DFT results

r2SCAN predicts that Zr4C3O in #221 has a mean specific surface energy of the Wulff polyhedron of 1.57 J m-2, an area fraction of the dominant facet family in the Wulff shape of 100 %, a flatness of the Wulff construction of 1, an elongation of the Wulff polyhedron of 1, a Wadell sphericity of the Wulff polyhedron of 0.81 and an energy of formation of a 5 nm nanocrystal of -1.306 eV/atom.

r²SCAN+rVV10 predicts that Pt2Cu in #164 has a mean specific surface energy of the Wulff polyhedron of 2.01 J m-2, an area fraction of the dominant facet family in the Wulff shape of 34 %, a flatness of the Wulff construction of 1.36, an elongation of the Wulff polyhedron of 1, a Wadell sphericity of the Wulff polyhedron of 0.90 and an energy of formation of a 5 nm nanocrystal of 0.119 eV/atom.

r2SCAN gives La2Ta3Nb3O18 in P-6 a mean specific surface energy of the Wulff polyhedron of 0.43 J m-2, a flatness of the Wulff construction of 1, an elongation of the Wulff polyhedron of 2.08 and an energy of formation of a 5 nm nanocrystal of -2.871 eV/atom.

r2SCAN predicts that BaSrSc8Ru6Sb2 in #99 has a mean specific surface energy of the Wulff polyhedron of 0.61 J m-2, an area fraction of the dominant facet family in the Wulff shape of 73 %, a flatness of the Wulff construction of 4.97, an elongation of the Wulff polyhedron of 1, a Wadell sphericity of the Wulff polyhedron of 0.62 and an energy of formation of a 5 nm nanocrystal of -0.607 eV/atom.

r2SCAN gives Ni18TlAl12Te2 in P4/mmm a mean specific surface energy of the Wulff polyhedron of 0.44 J m-2, an area fraction of the dominant facet family in the Wulff shape of 81 %, a flatness of the Wulff construction of 8.2, an elongation of the Wulff polyhedron of 1 and a Wadell sphericity of the Wulff polyhedron of 0.49.

r2SCAN predicts that KNa2LaPd6B2 in #191 (face: (0 0 1)) has a mean specific surface energy of the Wulff polyhedron of 0.63 J m-2, an area fraction of the dominant facet family in the Wulff shape of 51 %, a flatness of the Wulff construction of 2.12, an elongation of the Wulff polyhedron of 1, a Wadell sphericity of the Wulff polyhedron of 0.83 and an energy of formation of a 5 nm nanocrystal of -0.308 eV/atom.

r2SCAN gives KCoO2 in P4/nmm a mean specific surface energy of the Wulff polyhedron of 0.41 J m-2, an area fraction of the dominant facet family in the Wulff shape of 55 %, a flatness of the Wulff construction of 2.73, an elongation of the Wulff polyhedron of 1, a Wadell sphericity of the Wulff polyhedron of 0.77 and an energy of formation of a 5 nm nanocrystal of -1.405 eV/atom.

r2SCAN gives LiMg2InF8 in #13 a mean specific surface energy of the Wulff polyhedron of 0.61 J m-2, an area fraction of the dominant facet family in the Wulff shape of 36 %, a flatness of the Wulff construction of 1.31, an elongation of the Wulff polyhedron of 1.38, a Wadell sphericity of the Wulff polyhedron of 0.88 and an energy of formation of a 5 nm nanocrystal of -3.313 eV/atom.

r²SCAN+rVV10 predicts that Sr2N in #166 has a mean specific surface energy of the Wulff polyhedron of 0.55 J m-2, an area fraction of the dominant facet family in the Wulff shape of 30 %, a flatness of the Wulff construction of 1.31, an elongation of the Wulff polyhedron of 1 and an energy of formation of a 5 nm nanocrystal of -0.591 eV/atom.

r2SCAN gives Li5Ta6Se12 in #162 (remark: with most of the surface rearranged) a mean specific surface energy of the Wulff polyhedron of 0.50 J m-2, an area fraction of the dominant facet family in the Wulff shape of 49 %, a flatness of the Wulff construction of 1.78, an elongation of the Wulff polyhedron of 1, a Wadell sphericity of the Wulff polyhedron of 0.81 and an energy of formation of a 5 nm nanocrystal of -1.016 eV/atom.

r2SCAN gives LiPd2Al4 in R-3m a mean specific surface energy of the Wulff polyhedron of 1.29 J m-2, an area fraction of the dominant facet family in the Wulff shape of 19 %, a flatness of the Wulff construction of 1.12, an elongation of the Wulff polyhedron of 1, a Wadell sphericity of the Wulff polyhedron of 0.96 and an energy of formation of a 5 nm nanocrystal of -0.512 eV/atom.

r2SCAN gives Mg3NiNb2O9 in #150 a mean specific surface energy of the Wulff polyhedron of 1.26 J m-2, an area fraction of the dominant facet family in the Wulff shape of 46 %, a flatness of the Wulff construction of 1.05, an elongation of the Wulff polyhedron of 1, a Wadell sphericity of the Wulff polyhedron of 0.92 and an energy of formation of a 5 nm nanocrystal of -2.634 eV/atom.

r²SCAN+U+rVV10 predicts that K4W3Mo3O20 in #11 has a mean specific surface energy of the Wulff polyhedron of 0.38 J m-2, an area fraction of the dominant facet family in the Wulff shape of 33 %, a flatness of the Wulff construction of 1.3, an elongation of the Wulff polyhedron of 1.75, a Wadell sphericity of the Wulff polyhedron of 0.83 and an energy of formation of a 5 nm nanocrystal of -2.098 eV/atom.

r²SCAN+rVV10 predicts that Sc2ZrTe4 in #65 has a mean specific surface energy of the Wulff polyhedron of 0.52 J m-2, an area fraction of the dominant facet family in the Wulff shape of 53 %, a flatness of the Wulff construction of 1.02, an elongation of the Wulff polyhedron of 1.01, a Wadell sphericity of the Wulff polyhedron of 0.85 and an energy of formation of a 5 nm nanocrystal of -1.155 eV/atom.

r²SCAN+U predicts that CsLi3Ni10Te2O18 in #12 has a mean specific surface energy of the Wulff polyhedron of 0.63 J m-2, an area fraction of the dominant facet family in the Wulff shape of 61 % and a flatness of the Wulff construction of 2.87.

r2SCAN gives Ti9Ge2N8 in P63/mmc a mean specific surface energy of the Wulff polyhedron of 1.68 J m-2, an area fraction of the dominant facet family in the Wulff shape of 55 %, a flatness of the Wulff construction of 1.97, an elongation of the Wulff polyhedron of 1, a Wadell sphericity of the Wulff polyhedron of 0.84 and an energy of formation of a 5 nm nanocrystal of -1.520 eV/atom.

r2SCAN predicts that Nb4Ni14TlSb2 in #139 has a mean specific surface energy of the Wulff polyhedron of 0.65 J m-2, an area fraction of the dominant facet family in the Wulff shape of 76 %, a flatness of the Wulff construction of 6.52, an elongation of the Wulff polyhedron of 1, a Wadell sphericity of the Wulff polyhedron of 0.55 and an energy of formation of a 5 nm nanocrystal of -0.096 eV/atom.

r2SCAN predicts that Hf10Ga3Sn2C6 in #187 has a mean specific surface energy of the Wulff polyhedron of 1.24 J m-2, an area fraction of the dominant facet family in the Wulff shape of 56 %, a flatness of the Wulff construction of 2.29, an elongation of the Wulff polyhedron of 1 and an energy of formation of a 5 nm nanocrystal of -0.654 eV/atom.

r2SCAN gives La3Y2Hf5N10 in #12 a mean specific surface energy of the Wulff polyhedron of 1.15 J m-2, an area fraction of the dominant facet family in the Wulff shape of 65 %, a flatness of the Wulff construction of 1.07, an elongation of the Wulff polyhedron of 1.04, a Wadell sphericity of the Wulff polyhedron of 0.80 and an energy of formation of a 5 nm nanocrystal of -1.691 eV/atom.

r2SCAN predicts that Hf in I-43d has a mean specific surface energy of the Wulff polyhedron of 1.76 J m-2, a flatness of the Wulff construction of 1, an elongation of the Wulff polyhedron of 1, a Wadell sphericity of the Wulff polyhedron of 0.95 and an energy of formation of a 5 nm nanocrystal of 0.423 eV/atom.

r²SCAN+rVV10 gives In2Se5 in #19 a mean specific surface energy of the Wulff polyhedron of 0.31 J m-2, an area fraction of the dominant facet family in the Wulff shape of 47 %, a flatness of the Wulff construction of 1.75, an elongation of the Wulff polyhedron of 1.23, a Wadell sphericity of the Wulff polyhedron of 0.84 and an energy of formation of a 5 nm nanocrystal of -0.372 eV/atom.

r2SCAN gives CaHf2Ti2N5 in #12 a mean specific surface energy of the Wulff polyhedron of 1.07 J m-2, an area fraction of the dominant facet family in the Wulff shape of 56 %, a flatness of the Wulff construction of 1.54, an elongation of the Wulff polyhedron of 1.01, a Wadell sphericity of the Wulff polyhedron of 0.79 and an energy of formation of a 5 nm nanocrystal of -1.674 eV/atom.

r2SCAN predicts that HfTiNbSnB5 in #187 has a mean specific surface energy of the Wulff polyhedron of 0.61 J m-2, an area fraction of the dominant facet family in the Wulff shape of 83 %, a flatness of the Wulff construction of 10.44 and an elongation of the Wulff polyhedron of 1.

r²SCAN+rVV10 predicts that SbTeSe in #12 has a mean specific surface energy of the Wulff polyhedron of 0.30 J m-2, an area fraction of the dominant facet family in the Wulff shape of 25 %, a flatness of the Wulff construction of 1.19, an elongation of the Wulff polyhedron of 1.08, a Wadell sphericity of the Wulff polyhedron of 0.91 and an energy of formation of a 5 nm nanocrystal of -0.100 eV/atom.

r²SCAN+rVV10 gives NaNb6Ge6Sb6 in P4/nmm a mean specific surface energy of the Wulff polyhedron of 0.54 J m-2, an area fraction of the dominant facet family in the Wulff shape of 76 %, a flatness of the Wulff construction of 6.17, an elongation of the Wulff polyhedron of 1, a Wadell sphericity of the Wulff polyhedron of 0.57 and an energy of formation of a 5 nm nanocrystal of -0.242 eV/atom.

r²SCAN+rVV10 predicts that wurtzite BP in P63mc has a mean specific surface energy of the Wulff polyhedron of 2.07 J m-2, an area fraction of the dominant facet family in the Wulff shape of 45 % and a flatness of the Wulff construction of 1.

r2SCAN predicts that NaTiW3Si8N16 in #187 has a mean specific surface energy of the Wulff polyhedron of 0.69 J m-2, an area fraction of the dominant facet family in the Wulff shape of 81 %, a flatness of the Wulff construction of 8.5, an elongation of the Wulff polyhedron of 1 and a Wadell sphericity of the Wulff polyhedron of 0.48.

r2SCAN predicts that Fe4GaSb in #189 has a mean specific surface energy of the Wulff polyhedron of 1.04 J m-2, an area fraction of the dominant facet family in the Wulff shape of 60 %, a flatness of the Wulff construction of 1, an elongation of the Wulff polyhedron of 1.49, a Wadell sphericity of the Wulff polyhedron of 0.92 and an energy of formation of a 5 nm nanocrystal of 0.213 eV/atom.

r²SCAN+rVV10 predicts that Nd11As12Se11 in Pm has a mean specific surface energy of the Wulff polyhedron of 0.67 J m-2, an area fraction of the dominant facet family in the Wulff shape of 48 %, a flatness of the Wulff construction of 2.05, an elongation of the Wulff polyhedron of 1.01 and an energy of formation of a 5 nm nanocrystal of -1.490 eV/atom.

r²SCAN+rVV10 predicts that SrMgSi2S6 in #140 has a mean specific surface energy of the Wulff polyhedron of 0.35 J m-2, an area fraction of the dominant facet family in the Wulff shape of 76 %, a flatness of the Wulff construction of 1, an elongation of the Wulff polyhedron of 2.76, a Wadell sphericity of the Wulff polyhedron of 0.78 and an energy of formation of a 5 nm nanocrystal of -1.174 eV/atom.

r2SCAN gives Y10HfN12 in I4mm a mean specific surface energy of the Wulff polyhedron of 0.64 J m-2, an area fraction of the dominant facet family in the Wulff shape of 60 %, a flatness of the Wulff construction of 2.96, an elongation of the Wulff polyhedron of 1, a Wadell sphericity of the Wulff polyhedron of 0.70 and an energy of formation of a 5 nm nanocrystal of -1.749 eV/atom.

r2SCAN predicts that NH4MgF3 in #140 (face: (0 0 1)) has a mean specific surface energy of the Wulff polyhedron of 0.54 J m-2, an area fraction of the dominant facet family in the Wulff shape of 34 %, a flatness of the Wulff construction of 1, an elongation of the Wulff polyhedron of 1.09, a Wadell sphericity of the Wulff polyhedron of 0.92 and an energy of formation of a 5 nm nanocrystal of -1.872 eV/atom.